First-principles data

ordered Mg0.25Hg0.25Zn0.5Te (Amm2); PBEsol; volume: 30.9 Å³/atom